Computed values

CuPd(110) on B-ended ZrB2(0001) (aluminium diboride structure)
functional: r²SCAN+rVV10
work of separation: 4.31 J/m²
work of adhesion (at most twice the metal's surface energy): 3.90 J/m²
contact angle: 0 degrees
spacing: 1.82 Å

C_As at the In0.5Al0.5As/In0.5Ga0.5As(001) interface, 2D concentration of 1.44×10¹⁴ atoms per cm²
functional: HSE06 hybrid DFT
segregation energy (from the interior of In0.5Ga0.5As): -0.20 eV
segregation energy (from the interior of In0.5Al0.5As): -0.05 eV
partition energy (inside In0.5Al0.5As less inside In0.5Ga0.5As): -0.15 eV

interface of In0.1875Ga0.8125N with GaN, (10−10) orientation, at the in-plane lattice constant of ZnO
functional: HSE06 + spin-orbit coupling
electron barrier from the first layer into the second: 0.440 eV
computed first layer's gap: 2.436 eV
computed second layer's gap: 3.047 eV

CrB2/4H-SiC(0001) interface
functional: r²SCAN with HSE06 band edges
remark: this method failed its lab check
electron barrier: 0.94 eV
hole barrier: 2.19 eV

Ir on ZnO(0001)
functional: r²SCAN with HSE06 band edges
remark: this method failed its lab check
electron barrier: 1.26 eV
hole barrier: 1.23 eV
observed: Ir on ZnO: Schottky barrier for electrons 0.69 eV ((000-1) face, O-polar, ideality factor 1.58, I-V)

SiO2(100) (I-42d) grown on tetragonal AlInP2(100) [zincblende (110)]
functional: r²SCAN+rVV10 with HSE06 band edges
valence offset (film less substrate): -3.86 eV
conduction offset (film less substrate): 1.78 eV

Ta(110) coating on O-ended delafossite-structured PdCoO2(0001)
functional: r²SCAN+rVV10
remark: this method failed its lab check
work of separation: 5.28 J/m²
work of adhesion (at most twice the metal's surface energy): 5.28 J/m²
contact angle: 32 degrees

YNi/α-Ga2O3(0001) interface
functional: r²SCAN with HSE06 band edges
remark: this method failed its lab check
electron barrier: 0.05 eV
hole barrier: 4.57 eV

Zn(0001) on TiO2-ended SrTiO3(001) (cubic perovskite structure)
functional: r²SCAN+rVV10
spacing: 2.49 Å

cubic HfW2(111) contact to trigonal CaMg2Sb2(0001)
functional: r²SCAN+rVV10 with HSE06 band edges
remark: this method failed a lab check: a barrier's change between two metals on one substrate
electron barrier: 0.13 eV
hole barrier: 1.05 eV

TaN(10-11) (P-6m2) contact to tetragonal Th2N2Te(101)
functional: r²SCAN+rVV10 with HSE06 band edges
remark: this method failed a lab check: a barrier's change between two metals on one substrate
electron barrier: 0.38 eV
hole barrier: 1.66 eV

RhSi on Si(110), with segregated Li
functional: r2SCAN meta-GGA
interface energy: 0.87 J/m²

MoSSe monolayer (S side down) contacted by Ni(111)
functional: r²SCAN+rVV10 with HSE06 band edges
remark: this method failed a lab check: a barrier's change between two contacts, against spectra
electron barrier: 0.685 eV
hole barrier: 1.262 eV

hexagonal Ti2InN(0001)/cubic ZrO2(111) interface
functional: r²SCAN+rVV10
shortest distance across: 2.01 Å
interface dipole: 1.31 eV

cubic InP(110) grown on hexagonal BN(0001)
functional: r²SCAN+rVV10 with HSE06 band edges
valence offset (film less substrate): 1.23 eV
conduction offset (film less substrate): -2.91 eV

Ag3Sb/SiGe(110) interface
functional: r2SCAN meta-GGA
interface energy: 0.68 J/m²